compound; case; functional; remark; E_vac − E_VBM [eV]
ordered BiOCl0.5Br0.5; nanosheet, under an in-plane biaxial strain of -2%; HSE; doubtful; 7.9
SnSe; sheet, +6% biaxial strain in its plane; PBE0@PBE; -; 5.5
ordered PtS0.5Se1.5; nanosheet; LDA; doubtful; 6.2
PbFI; sheet, +2% uniaxial strain in its plane, at right angles to a shortest lattice vector, other dimensions held; LDA; -; 6.7
GeBi2Se4; nanosheet; r²SCAN; doubtful; 5.0
vanadium chloride (VCl3); nanosheet; LDA+U; -; 7.2
ordered Hf0.75Ti0.25Se2; nanosheet; LDA; -; 5.7
copper chloride (CuCl2); nanosheet; r²SCAN; -; 7.1
ordered WS1.5Te0.5; nanosheet; LDA; doubtful; 6.1
GdI3; sheet; PBEsol+U; -; 5.8
ordered GeSe0.5Te0.5; nanosheet; rev-vdW-DF2; -; 4.5
PuCl3; sheet; HSE; -; 6.8